r2SCAN linear response, mean field predicts that BaFe2O4 (P21) has a mean-field Néel temperature by linear response of 1533 K.

rev-vdW-DF2 predicts that orthorhombic DySI (Pmmn) has a density of 5.28 g/cm³ and an energy above competing phases of 8 meV/atom. Experimentally, DySI (hexagonal) has a density of 5.23 g/cm³ (X-ray density).

r2SCAN+U+V (U and V by linear response) gives CoMnPN3 (Cc) (element: Co) a largest moment of an atom by r2SCAN+U+V of 4.02 μB.

HSE06 hybrid DFT predicts that Ba2LuAlO5 (P63/mmc) has a calculated band gap of 3.77 eV.